formula	space group	theory	result
FSe	P1	r²SCAN+rVV10	average net Bader charge per Se atom 0.63 e; average net Bader charge per F atom -0.63 e
Br₆CdU	C2/m	r²SCAN+rVV10	average net Bader charge per Cd atom 1.04 e; average net Bader charge per U atom 2.20 e; average net Bader charge per Br atom -0.54 e
InLi₂Y	Fm-3m	r2SCAN meta-GGA	average net Bader charge per Li atom 0.82 e; average net Bader charge per Y atom 1.26 e; average net Bader charge per In atom -2.91 e
Cr₄GaGeN₂	P-6m2	r2SCAN meta-GGA	average net Bader charge per Cr atom 1.10 e; average net Bader charge per Ga atom -0.53 e; average net Bader charge per Ge atom -0.68 e; average net Bader charge per N atom -1.59 e
C₁₄H₁₃F₃O₅	P-1	r²SCAN+rVV10	average net Bader charge per C atom 0.46 e; average net Bader charge per H atom 0.11 e; average net Bader charge per O atom -1.16 e; average net Bader charge per F atom -0.68 e
Ce₂Cs₂Se₅	Cmce	r²SCAN+rVV10	average net Bader charge per Cs atom 0.77 e; average net Bader charge per Ce atom 1.83 e; average net Bader charge per Se atom -1.04 e
Cl₆K₂LiPu	P2₁/c	r²SCAN+U	average net Bader charge per K atom 0.88 e; average net Bader charge per Li atom 0.92 e; average net Bader charge per Pu atom 2.05 e; average net Bader charge per Cl atom -0.79 e
AsGaPd₅	P4/mmm	r2SCAN meta-GGA	average net Bader charge per Pd atom -0.17 e; average net Bader charge per Ga atom 0.69 e; average net Bader charge per As atom 0.15 e
Br₂Cl₄K₂W	I4/m	r²SCAN+U+rVV10	average net Bader charge per K atom 0.87 e; average net Bader charge per W atom 2.04 e; average net Bader charge per Br atom -0.62 e; average net Bader charge per Cl atom -0.63 e
AuBrK₄O	Cmcm	r²SCAN+rVV10	average net Bader charge per K atom 0.79 e; average net Bader charge per Au atom -0.83 e; average net Bader charge per O atom -1.49 e; average net Bader charge per Br atom -0.85 e
ordered Ag₂In₂.₅Ga₀.₅	C2/m	r2SCAN meta-GGA	average net Bader charge per Ag atom -0.29 e; average net Bader charge per In atom 0.19 e; average net Bader charge per Ga atom 0.19 e
Cs2TeI4Br2	I4/mmm	r²SCAN+rVV10	average net Bader charge per Cs atom 0.85 e; average net Bader charge per Te atom 1.08 e; average net Bader charge per I atom -0.42 e; average net Bader charge per Br atom -0.54 e